Calculated properties

Al3AsP2 in No. 21 | GFN1-xTB (tight binding) (remark: without LO-TO splitting) | highest-frequency Γ mode without LO–TO splitting 405 1/cm
Al2As5In3 in No. 160 | r²SCAN | mean atomic volume 26.2 Å3/atom
Zr6Ta3Ir2Rh in Cmmm, +0.75% biaxial strain in the (100) plane | HSE | theoretical VBM–CBM gap 0.00 eV
Ag2GeS2Te in No. 36, +4.5% [010]/[001] shear strain | HISS | theoretical VBM–CBM gap 1.93 eV
InMgYZn2 in No. 119 | r2SCAN+SOC | electronic density of states near the Fermi level (within about 0.2 eV) 0.422 states/eV per atom
AlOPS3 in No. 1 | GGA-PBEsol | elastic Debye temperature θD 342.4 K
AsNa2PS4 in No. 1, under uniaxial strain of +2% in the [001] direction, other dimensions fixed | r²SCAN (remark: without LO-TO splitting) | highest-frequency Γ mode without LO–TO splitting 508 1/cm
AuI2Rb3 in No. 71 | LDA | bulk modulus B0 15 GPa